Calculated properties

At the HSE06-D3(BJ)//r2SCAN+rVV10 level, the reaction O-H* + MoOCl4 → O-MoOCl3* + HCl at a full inhibitor layer of butylphosphonic acid (bound by BuPO3H2 + OH* → PC4H10O3* + H2O; 5.4 per nm²), less one molecule per cell, on non-crystalline Al2O3 with 7.2 surface OH groups per square nanometer (lateral cell area: 1.11 nm²) (remark: not checked against measurements; from a constrained structure, not a true saddle; one patch of a glass that a learned potential made; the reference layer relaxed to a lower form; the slab has a lower form; the true top may be higher) shows a transition-state energy (relative to the separated reactants) of 0.99 eV, an activation barrier (from the adsorbed state) of 2.02 eV and a shift of the transition-state energy by the inhibitor (inhibited less uninhibited surface, each at its best site) of 2.36 eV.
According to r2SCAN+rVV10, the reaction [C2H3O2]* + MoO2Cl2 → Cl* + [C2H3O2]MoO2Cl at a full inhibitor layer of acetic acid (bound by AcOH + OH* → C2H3O2* + H2O; 3.4 per nm²) on non-crystalline SiO2 with 4.1 surface OH groups per square nanometer (lateral cell area: 1.45 nm²) (remark: not checked against measurements; a higher saddle may lie on the way; an unconfirmed saddle; one patch of a glass that a learned potential made; the slab has a lower form) has a transition-state energy (relative to the separated reactants) of 0.71 eV and an activation barrier (from the adsorbed state) of 1.52 eV.
At the HSE06-D3(BJ)//r2SCAN+rVV10 level, the reaction [C2H3O2]* + Hf(NEtMe)4 → NEtMe* + [C2H3O2]Hf(NEtMe)3 (Hf(NEtMe)4 = tetrakis(ethylmethylamido)hafnium) at a full inhibitor layer of acetic acid (bound by AcOH + NH2* → C2H3O2* + NH3; 4.3 per nm²) on a-Si3N4 with 4.3 NH2/nm² and 4.3 NH/nm² (lateral cell area: 1.16 nm²) (remark: not checked against measurements; from a constrained structure, not a true saddle; its edge-sharing tetrahedra may be unusually reactive; one patch of a glass that a learned potential made; the slab has a lower form) shows a transition-state energy (relative to the separated reactants) of 1.89 eV.
At the optB88-vdW//r2SCAN+rVV10 level, the reaction [C4H9S]* + Ru(dmpd)2 → dmpd* + [C4H9S]Ru(dmpd) (Ru(dmpd)2 = bis(2,4-dimethylpentadienyl)ruthenium) at a full inhibitor layer of butanethiol (bound by BuSH → C4H9S* + ½ H2; 5.7 per nm²), less one molecule per cell, on bare Ru(0001) surface (lateral cell area: 1.57 nm²) (remark: not checked against measurements; from a constrained structure, not a true saddle) shows a transition-state energy (relative to the separated reactants) of 5.53 eV and an activation barrier (from the adsorbed state) of 6.40 eV.
According to rev-vdW-DF2//r2SCAN+rVV10, the reaction HfCp(OMe)3 → C8H13HfO3* + H* (by C-H scission; HfCp(OMe)3 = (cyclopentadienyl)trimethoxohafnium) at a full inhibitor layer of acetic acid (bound by AcOH → C2H3O2* + ½ H2; 7.4 per nm²) on bare W(110) (1.48 nm² cell) (remark: not checked against measurements; the inhibitors move aside, over an unknown barrier) has a transition-state energy (relative to the separated reactants) of 2.62 eV, an activation barrier (from the adsorbed state) of 3.09 eV, a shift of the transition-state energy by the inhibitor (inhibited less uninhibited surface, each at its best site) of 5.29 eV and a reaction energy (from the separated reactants to the adsorbed products) of 2.17 eV.
According to optB88-vdW//r2SCAN+rVV10, the reaction Ru(C6H6)(chd) → Ru(chd)* + C6H6* (Ru(C6H6)(chd) = (benzene)(1,3-cyclohexadiene)ruthenium) at a full inhibitor layer of acetylacetone (enol) (bound by Hacac → C5H7O2* + ½ H2; 3.4 per nm²), less one molecule per cell, on clean TiN(100) (lateral cell area: 1.78 nm²) (remark: not checked against measurements; from a constrained structure, not a true saddle) has a transition-state energy (relative to the separated reactants) of 0.76 eV and a shift of the transition-state energy by the inhibitor (inhibited less uninhibited surface, each at its best site) of 1.74 eV.
According to optB88-vdW//r2SCAN+rVV10, the reaction O-H* + Hf(NMe2)4 → O-Hf(NMe2)3* + HNMe2 (Hf(NMe2)4 = tetrakis(dimethylamido)hafnium) at a full inhibitor layer of hexamethyldisilazane (bound by SiMe3(NHSiMe3) + H* → SiC3H9* + SiC3H11N; 2.5 per nm²) on amorphous HfO2 with 6.7 OH per nm² (1.19 nm² cell) (remark: not checked against measurements; one patch of a glass that a learned potential made; the top may be a constrained point on the way into the layer) has a transition-state energy (relative to the separated reactants) of 0.39 eV, an activation barrier (from the adsorbed state) of 1.47 eV and a shift of the transition-state energy by the inhibitor (inhibited less uninhibited surface, each at its best site) of 2.41 eV.